First-principles data

- trigonal ScHf3C2S2 (space group #156): HSE12s density of states within about 0.2 eV of the Fermi level 0.272 states/eV per atom
- cubic NiCu7 (space group #225), fixed PdCu7 cell: DFT-LDA density of states within about 0.2 eV of the Fermi level 0.338 states/eV per atom, largest spin moment on one atom 0.000 μB